Simulation summary

HSE gives tetragonal Ni2SnIn (space group P4/mmm) an elastic-constant Debye temperature T_D of 279.2 K.
GGA-PBEsol gives CsLiCdS2 (space group I-4m2) an elastic-constant Debye temperature T_D of 226.3 K.
GGA-PBEsol predicts that tetragonal FePdAl2 (space group P4/mmm) has an elastic-constant Debye temperature T_D of 539.1 K.
GGA-PBEsol gives orthorhombic NbTa2Ge2Si4 (space group C222) an elastic-constant Debye temperature T_D of 531.8 K.
GGA-PBEsol predicts that orthorhombic Mo3B4 (space group Immm) has an elastic-constant Debye temperature T_D of 752.9 K.
GGA-PBEsol gives tetragonal VMnZn (space group I4mm) an elastic-constant Debye temperature T_D of 467.2 K.
HSE gives orthorhombic NbW3Si8 (space group Pmmm) an elastic-constant Debye temperature T_D of 629.7 K.
GGA-PBEsol predicts that NaBeP (space group P4/nmm) has an elastic-constant Debye temperature T_D of 543.5 K.
GGA-PBEsol predicts that tetragonal Ni2CuGa (space group I-4m2) has an elastic-constant Debye temperature T_D of 392.7 K.
GGA-PBEsol predicts that ScSeH (space group P-6m2) has an elastic-constant Debye temperature T_D of 551.5 K.
GGA-PBEsol predicts that tetragonal TiTa2Mo (space group P4/mmm) has an elastic-constant Debye temperature T_D of 225.2 K.
PET-MAD-S 1.6+D3(BJ) (machine-learned potential) predicts that monoclinic Fr2Li3Br5 (space group C2/m) has an elastic-constant Debye temperature T_D of 141.9 K.
HSE12s gives tetragonal W2IrCo (space group I4/mmm) an elastic-constant Debye temperature T_D of 426.3 K.
GGA-PBEsol gives monoclinic Zr2NiSn (space group P21/m) an elastic-constant Debye temperature T_D of 297.2 K.
GGA-PBEsol predicts that cubic ScHfIrPd (space group F-43m) has an elastic-constant Debye temperature T_D of 237.9 K.
GGA-PBEsol predicts that orthorhombic MgScZn4 (space group Pmmm) has an elastic-constant Debye temperature T_D of 362.6 K.
GGA-PBEsol gives hexagonal Cr5Ta (space group P6/mmm) an elastic-constant Debye temperature T_D of 372.1 K.
GGA-PBEsol predicts that trigonal Ge2MgS2Te (space group P3m1) has an elastic-constant Debye temperature T_D of 283.4 K.
GGA-PBEsol predicts that Ti2NbIn (space group Fm-3m) has an elastic-constant Debye temperature T_D of 339.8 K.
HISS predicts that monoclinic SrGe4O9 (space group C2) has an elastic-constant Debye temperature T_D of 506.5 K.
GGA-PBEsol predicts that orthorhombic HfTi2ZrO8 (space group Imm2) has an elastic-constant Debye temperature T_D of 606.9 K.
GGA-PBEsol gives orthorhombic Sc3PS2 (space group Immm) an elastic-constant Debye temperature T_D of 540.5 K.
GGA-PBEsol predicts that ZnInAlTe4 (space group I-4) has an elastic-constant Debye temperature T_D of 191.0 K.
HSEsol gives monoclinic PbNb2O6 (lead metaniobate) (space group C2/m) an elastic-constant Debye temperature T_D of 377.9 K.